Computed values

La2CuInS5 (space group Pnma); r2SCAN; La 5d orbital occupancy per atom: 1.8; La 4f orbital occupancy per atom: 0.2; mean energy of the filled lanthanum 4f states measured from the valence band edge: -2.08 eV; Cu 3d orbital occupancy per atom: 9.7; mean energy of the filled copper 3d states measured from the valence band edge: -1.90 eV; In 5s orbital occupancy per atom: 0.9